Li2InGaTe4 (I-42m) was studied in PET-OMat-S (machine-learned potential) (remark: without LO-TO splitting), where its highest zone-center phonon frequency equals 311 cm-1.
ZnLuAlTe4 (#82) was studied in HSE, where its theoretical smallest direct gap equals 2.900 eV.